Crystal  Case  Theory  Remark  Result
InSb (F-43m) with Si on 3.12% of the Sb sites (4.5×10²⁰ cm⁻³)  periodic array of neutral dopants, at the undoped r2SCAN+rVV10 lattice, no spin-orbit coupling  DFT-r2SCAN  not checked against measurements  depth of the Fermi level below the VBM 0.197 eV; depth of EF below the CB edge 0.305 eV
a single Zr adatom on bare β-Mo2N(001)  -  RPBE  the same calculation in r2SCAN+rVV10 missed its lab check on barriers  minimum activation energy for surface diffusion by hopping 0.646 eV